Sb_2 cluster on Ru(0001) fully covered with H occupying the fcc hollow sites, lowest flat-lying form; r2SCAN+rVV10; minimum Sb-Sb interatomic distance in the cluster: 3.04 angstrom; shortest adsorbate–Ru(surface) distance: 2.62 angstrom; net Bader charge of the cluster: 0.63 e; net Hirshfeld spin moment of the cluster: 0.0 μ_B; cluster adhesion energy referenced to the unrelaxed gas-phase cluster in its supported shape (positive means bound): 4.86 eV
a 2-atom Sb cluster on bare rutile TiO2(110), lowest flat-lying form; r2SCAN+rVV10 (remark: depends on the slab's thickness); minimum Sb-Sb interatomic distance in the cluster: 2.61 angstrom; shortest adsorbate–O(surface) distance: 2.07 angstrom; net Bader charge of the cluster: 0.40 e; net Hirshfeld spin moment of the cluster: 0.0 μ_B; cluster adhesion energy referenced to the unrelaxed gas-phase cluster in its supported shape (positive means bound): 1.24 eV